DFT results

The reaction [C4H9S]* + AlEt3 → Et* + [C4H9S]AlEt2 (AlEt3 = triethylaluminium) at a full inhibitor layer of butanethiol (bound by BuSH → C4H9S* + ½ H2; 6.1 per nm²), less one molecule per cell, on bare W(110) (1.48 nm² cell, gas at 10 Pa) was studied in transition-state theory on optB88-vdW//r2SCAN+rVV10 (remark: not checked against measurements; from a constrained structure, not a true saddle; its electronic state is in doubt; the reference layer relaxed to a lower form; the separated products may be too high; with estimated vibrations), where its log10 of the net rate per site in s⁻¹, ignoring competing reactions (150 °C) equals -15.4, its log10 of the net rate per site in s⁻¹, ignoring competing reactions (250 °C) equals -11.7 and its log10 of the net rate per site in s⁻¹, ignoring competing reactions (350 °C) equals -9.9.
The reaction O-[C4H12NSi]* + Hf(NMe2)4 → O-Hf(NMe2)3* + [C4H12NSi]NMe2 (Hf(NMe2)4 = tetrakis(dimethylamido)hafnium) at a full inhibitor layer of bis(dimethylamino)dimethylsilane (bound by SiMe2(NMe2)2 + H* → SiC4H12N* + C2H7N; 1.7 per nm²) on amorphous HfO2 with 6.7 OH per nm² (1.19 nm² cell, gas at 10 Pa) was studied in transition-state theory on HSE06-D3(BJ)//r2SCAN+rVV10 (remark: not checked against measurements; a higher saddle may lie on the way; an unconfirmed saddle; one patch of a glass that a learned potential made; other bonds change too; with estimated vibrations), where its log10 of the net rate per site in s⁻¹, ignoring competing reactions (150 °C) equals -18.9, its log10 of the net rate per site in s⁻¹, ignoring competing reactions (250 °C) equals -16.6 and its log10 of the net rate per site in s⁻¹, ignoring competing reactions (350 °C) equals -15.0.
Within transition-state theory on r2SCAN+rVV10, the reaction [C6H5O]* + HfCl4 → Cl* + [C6H5O]HfCl3 at a full inhibitor layer of phenol (bound by phenol + OH* → C6H5O* + H2O; 4.1 per nm²) on amorphous SiO2 surface bearing 4.1 OH groups per nm² (10 Pa gas pressure, 1.45 nm² cell) (remark: not checked against measurements; one patch of a glass that a learned potential made; the slab has a lower form; with estimated vibrations) is found to have a log10 of the net rate per site in s⁻¹, ignoring competing reactions (150 °C) of -22.4, a log10 of the net rate per site in s⁻¹, ignoring competing reactions (250 °C) of -18.3 and a log10 of the net rate per site in s⁻¹, ignoring competing reactions (350 °C) of -15.5.
Within transition-state theory on r2SCAN+rVV10, the reaction Ru(tmm)(CO)3 → Ru(tmm)(CO)2* + CO* (Ru(tmm)(CO)3 = tricarbonyl(trimethylenemethane)ruthenium) at a full inhibitor layer of butanoic acid (bound by nPrCOOH → C4H7O2* + ½ H2; 5.6 per nm²), less one molecule per cell, on TiN (100), bare (10 Pa gas pressure, 1.78 nm² cell) (remark: not checked against measurements; a higher saddle may lie on the way; from a constrained structure, not a true saddle; its electronic state is in doubt; with estimated vibrations) is found to have a log10 of the net rate per site in s⁻¹, ignoring competing reactions (150 °C) of -26.8, a log10 of the net rate per site in s⁻¹, ignoring competing reactions (250 °C) of -22.1 and a log10 of the net rate per site in s⁻¹, ignoring competing reactions (350 °C) of -19.0.
The reaction Ru(cymene)(chd) → Ru(cymene)* + chd (Ru(cymene)(chd) = (1,3-cyclohexadiene)(p-cymene)ruthenium) on amorphous Si3N4 surface with 4.3 NH2 nm⁻² and 4.3 NH nm⁻² (10 Pa gas pressure, 1.16 nm² cell) was studied in transition-state theory on optB88-vdW//r2SCAN+rVV10 (remark: r2SCAN+rVV10 missed its lab check on sticking probabilities; a lower path may exist; its edge-sharing tetrahedra may be unusually reactive; one patch of a glass that a learned potential made; the slab has a lower form), where its log10 of the net rate per site in s⁻¹, ignoring competing reactions (150 °C) equals -21.5, its log10 of the net rate per site in s⁻¹, ignoring competing reactions (250 °C) equals -17.7, its log10 of the net rate per site in s⁻¹, ignoring competing reactions (350 °C) equals -15.1 and its log10 of the net rate per site in s⁻¹, ignoring competing reactions (450 °C) equals -13.3.
The reaction Hf(NMe2)4 → Hf(NMe2)3* + NMe2* (Hf(NMe2)4 = tetrakis(dimethylamido)hafnium) at a full inhibitor layer of butanoic acid (bound by nPrCOOH → C4H7O2* + ½ H2; 6.1 per nm²), less one molecule per cell, on clean Cu(111) (10 Pa gas pressure, 1.48 nm² cell) was studied in transition-state theory on r2SCAN+rVV10 (remark: not checked against measurements; a higher saddle may lie on the way; a surface atom is drawn up, over an unknown barrier; an unconfirmed saddle; the inhibitors move aside, over an unknown barrier; the product can fall back, so it assumes a further step that takes 1 s; with estimated vibrations), where its log10 of the net rate per site in s⁻¹, ignoring competing reactions (150 °C) equals -47.3, its log10 of the net rate per site in s⁻¹, ignoring competing reactions (250 °C) equals -41.8 and its log10 of the net rate per site in s⁻¹, ignoring competing reactions (350 °C) equals -38.0.
Within transition-state theory on r2SCAN+rVV10, the reaction C4H9S* + H2 → BuSH + H* at a full inhibitor layer of butanethiol (bound by BuSH → C4H9S* + ½ H2; 5.9 per nm²) on clean Mo(110) (10 Pa gas pressure, 1.54 nm² cell) (remark: this method missed its lab check on layers' densities and losses; a higher saddle may lie on the way; an upper limit; the loss may only thin the layer) is found to have a log10 of the net rate per site in s⁻¹, ignoring competing reactions (150 °C) of -13.7, a log10 of the net rate per site in s⁻¹, ignoring competing reactions (250 °C) of -9.4, a log10 of the net rate per site in s⁻¹, ignoring competing reactions (350 °C) of -6.6 and a log10 of the net rate per site in s⁻¹, ignoring competing reactions (450 °C) of -4.6.
The reaction N-H* + Ru(EtCp)2 → N-Ru(EtCp)* + EtCpH (Ru(EtCp)2 = bis(ethylcyclopentadienyl)ruthenium) at a full inhibitor layer of (dimethylamino)trimethylsilane (bound by SiMe3(NMe2) + H* → SiC3H9* + C2H7N; 2.5 per nm²), less one molecule per cell, on amorphous Si2N2O with 1.7 NH2, 3.4 OH and 3.4 NH per nm² (1.18 nm² cell, gas at 10 Pa) was studied in transition-state theory on HSE06-D3(BJ)//r2SCAN+rVV10 (remark: not checked against measurements; its edge-sharing tetrahedra may be unusually reactive; one patch of a glass that a learned potential made; the slab has a lower form; with estimated vibrations), where its log10 of the net rate per site in s⁻¹, ignoring competing reactions (150 °C) equals -27.7, its log10 of the net rate per site in s⁻¹, ignoring competing reactions (250 °C) equals -22.7 and its log10 of the net rate per site in s⁻¹, ignoring competing reactions (350 °C) equals -19.3.
The reaction Hf(NMe2)4 → C8H23HfN4* + H* (by C-H scission, on the surface's metal atoms; Hf(NMe2)4 = tetrakis(dimethylamido)hafnium) at a full inhibitor layer of (dimethylamino)trimethylsilane (bound by SiMe3(NMe2) → SiC5H14N* + ½ H2; 1.9 per nm²), less one molecule per cell, on bare cubic TaN(100), distorted (1.54 nm² cell, gas at 10 Pa) was studied in transition-state theory on r2SCAN+rVV10 (remark: not checked against measurements; assumes that the H is carried off; no path to this product was searched; the ideal slab's distortion is peculiar to this cell; with estimated vibrations), where its log10 of the net rate per site in s⁻¹, ignoring competing reactions (150 °C) equals -2.7, its log10 of the net rate per site in s⁻¹, ignoring competing reactions (250 °C) equals -3.8 and its log10 of the net rate per site in s⁻¹, ignoring competing reactions (350 °C) equals -4.6.
The reaction [C8H17S]* + HfCl4 → Cl* + [C8H17S]HfCl3 at a full inhibitor layer of 1-octanethiol (bound by OctSH → C8H17S* + ½ H2; 5.7 per nm²) on clean Ru(0001) (10 Pa gas pressure, 1.57 nm² cell) was studied in transition-state theory on rev-vdW-DF2//r2SCAN+rVV10 (remark: not checked against measurements; from a constrained structure, not a true saddle; the final products' energy is unknown; the top may be a constrained point on the way into the layer; with estimated vibrations), where its log10 of the net rate per site in s⁻¹, ignoring competing reactions (150 °C) equals -38.2, its log10 of the net rate per site in s⁻¹, ignoring competing reactions (250 °C) equals -31.0 and its log10 of the net rate per site in s⁻¹, ignoring competing reactions (350 °C) equals -26.0.
The reaction [C4H9S]* + Ru(EtCp)2 → EtCp* + [C4H9S]Ru(EtCp) (Ru(EtCp)2 = bis(ethylcyclopentadienyl)ruthenium) at a full inhibitor layer of butanethiol (bound by BuSH + OH* → C4H9S* + H2O; 3.8 per nm²), less one molecule per cell, on amorphous-like RuO2 layer on Ru(0001) with 3.8 surface OH per nm² (modelling Ru's native oxide) (10 Pa gas pressure, 1.57 nm² cell) was studied in transition-state theory on r2SCAN+rVV10 (remark: not checked against measurements; from a constrained structure, not a true saddle; its electronic state is in doubt; one patch of a glass that a learned potential made; the reference layer relaxed to a lower form; with estimated vibrations), where its log10 of the net rate per site in s⁻¹, ignoring competing reactions (150 °C) equals -33.6, its log10 of the net rate per site in s⁻¹, ignoring competing reactions (250 °C) equals -26.3 and its log10 of the net rate per site in s⁻¹, ignoring competing reactions (350 °C) equals -21.4.
Within transition-state theory on optB88-vdW//r2SCAN+rVV10, the reaction [C4H9S]* + Hf(NMe2)4 → NMe2* + [C4H9S]Hf(NMe2)3 (Hf(NMe2)4 = tetrakis(dimethylamido)hafnium) at a full inhibitor layer of butanethiol (bound by BuSH → C4H9S* + H*; 3.6 per nm²), less one molecule per cell, on bare CoSi2(111), ending in a Si-Co-Si trilayer (1.10 nm² cell, gas at 10 Pa) (remark: not checked against measurements; with estimated vibrations) is found to have a log10 of the net rate per site in s⁻¹, ignoring competing reactions (150 °C) of -13.8, a log10 of the net rate per site in s⁻¹, ignoring competing reactions (250 °C) of -12.3 and a log10 of the net rate per site in s⁻¹, ignoring competing reactions (350 °C) of -11.6.
Within transition-state theory on r2SCAN+rVV10, the reaction Mo(PhEt)2 → Mo(PhEt)* + PhEt (Mo(PhEt)2 = bis(ethylbenzene)molybdenum) on model of the native oxide film on cobalt, wurtzite CoO(0001) with bridging OH at a surface density of 5.7 nm⁻² (10 Pa gas pressure, 1.40 nm² cell) (remark: this method missed its lab check on sticking probabilities; a lower path may exist) is found to have a log10 of the net rate per site in s⁻¹, ignoring competing reactions (150 °C) of -0.2, a log10 of the net rate per site in s⁻¹, ignoring competing reactions (250 °C) of -0.4, a log10 of the net rate per site in s⁻¹, ignoring competing reactions (350 °C) of -0.5 and a log10 of the net rate per site in s⁻¹, ignoring competing reactions (450 °C) of -0.6.
The reaction O-[C3H9Si]* + WOCl4 → O-WCl4(O[C3H9Si])* at a full inhibitor layer of (dimethylamino)trimethylsilane (bound by SiMe3(NMe2) + H* → SiC3H9* + C2H7N; 2.7 per nm²) on amorphous Al2O3 surface bearing 7.2 OH groups per nm² (10 Pa gas pressure, 1.11 nm² cell) was studied in transition-state theory on optB88-vdW//r2SCAN+rVV10 (remark: not checked against measurements; one patch of a glass that a learned potential made; the product can fall back, so it assumes a further step that takes 1 s; the slab has a lower form; with estimated vibrations), where its log10 of the net rate per site in s⁻¹, ignoring competing reactions (250 °C) equals -8.4, its log10 of the net rate per site in s⁻¹, ignoring competing reactions (400 °C) equals -7.5 and its log10 of the net rate per site in s⁻¹, ignoring competing reactions (550 °C) equals -8.7.
The reaction HfCl4 → HfCl3* + Cl* at a full inhibitor layer of (dimethylamino)trimethylsilane (bound by SiMe3(NMe2) + H* → SiC3H9* + C2H7N; 2.8 per nm²) on hydroxyl-covered wurtzite ZnO(0001) (bridging OH coverage 5.6 nm⁻²) (10 Pa gas pressure, 1.44 nm² cell) was studied in transition-state theory on HSE06-D3(BJ)//r2SCAN+rVV10 (remark: not checked against measurements; a product has no bond to the surface, and might desorb; a surface atom is drawn up, over an unknown barrier; the polar slab has an unscreened field; the product can fall back, so it assumes a further step that takes 1 s; with estimated vibrations), where its log10 of the net rate per site in s⁻¹, ignoring competing reactions (150 °C) equals -9.2, its log10 of the net rate per site in s⁻¹, ignoring competing reactions (250 °C) equals -7.7 and its log10 of the net rate per site in s⁻¹, ignoring competing reactions (350 °C) equals -7.3.
Within transition-state theory on rev-vdW-DF2//r2SCAN+rVV10, the reaction Mo(MeCp)(CO)2(NO) → Mo(CO)2(NO)* + MeCp* (Mo(MeCp)(CO)2(NO) = dicarbonyl(methylcyclopentadienyl)(nitrosyl)molybdenum) on amorphous MoO3, OH coverage 4.1 nm⁻² (native MoOx model) (10 Pa gas pressure, 1.46 nm² cell) (remark: this method missed its lab check on sticking probabilities; a lower path may exist; a structure isn't fully relaxed; one patch of a glass that a learned potential made; other bonds change too; the saddle may be that of another motion; with estimated vibrations) is found to have a log10 of the net rate per site in s⁻¹, ignoring competing reactions (150 °C) of -19.9, a log10 of the net rate per site in s⁻¹, ignoring competing reactions (250 °C) of -16.6, a log10 of the net rate per site in s⁻¹, ignoring competing reactions (350 °C) of -14.4 and a log10 of the net rate per site in s⁻¹, ignoring competing reactions (450 °C) of -12.7.
Within transition-state theory on HSE06-D3(BJ)//r2SCAN+rVV10, the reaction O-H* + HfCp(NMe2)3 → O-Hf(C5H5)(NMe2)2* + HNMe2 (HfCp(NMe2)3 = (cyclopentadienyl)tris(dimethylamido)hafnium) on (OH + H)/Si(100)-(2×1) (1 OH and 1 H per dimer, all OH on the same side of the row) (10 Pa gas pressure, 1.18 nm² cell) (remark: r2SCAN+rVV10 missed its lab check on sticking probabilities) is found to have a log10 of the net rate per site in s⁻¹, ignoring competing reactions (150 °C) of 4.1, a log10 of the net rate per site in s⁻¹, ignoring competing reactions (250 °C) of 4.1, a log10 of the net rate per site in s⁻¹, ignoring competing reactions (350 °C) of 4.0 and a log10 of the net rate per site in s⁻¹, ignoring competing reactions (450 °C) of 3.5.
The reaction Ge-H* + Ru(EtCp)2 → Ge-Ru(EtCp)* + EtCpH (Ru(EtCp)2 = bis(ethylcyclopentadienyl)ruthenium) at a full inhibitor layer of (dimethylamino)trimethylsilane (bound by SiMe3(NMe2) + H* → SiC3H9* + C2H7N; 3.3 per nm²) on Si0.5Ge0.5(100), with OH on each dimer's Si and H on its Ge, on alternate sides of the row (1.22 nm² cell, gas at 10 Pa) was studied in transition-state theory on ωB97M-V//r2SCAN+rVV10 (remark: not checked against measurements; a structure isn't fully relaxed; from a constrained structure, not a true saddle; one random arrangement of the alloy; the final products' energy is unknown; with estimated vibrations), where its log10 of the net rate per site in s⁻¹, ignoring competing reactions (150 °C) equals -74.1, its log10 of the net rate per site in s⁻¹, ignoring competing reactions (250 °C) equals -60.1 and its log10 of the net rate per site in s⁻¹, ignoring competing reactions (350 °C) equals -50.6.
The reaction O-H* + MoCl5 → O-MoCl4* + HCl at a full inhibitor layer of aniline (bound by aniline + OH* → C6H6N* + H2O; 3.3 per nm²) on hydroxylated h-La2O3(0001) with 10.0 OH nm⁻² (10 Pa gas pressure, 1.20 nm² cell) was studied in transition-state theory on r2SCAN+rVV10 (remark: not checked against measurements; a surface atom is drawn up, over an unknown barrier; from a constrained structure, not a true saddle; other bonds change too; the adsorbed precursor is ionized, so this holds only at about one per cell; the reference layer relaxed to a lower form; the slab has a lower form; the surface has many forms, and lower ones may exist; the true top may be higher; with estimated vibrations), where its log10 of the net rate per site in s⁻¹, ignoring competing reactions (250 °C) equals -3.2, its log10 of the net rate per site in s⁻¹, ignoring competing reactions (400 °C) equals -2.8 and its log10 of the net rate per site in s⁻¹, ignoring competing reactions (550 °C) equals -2.6.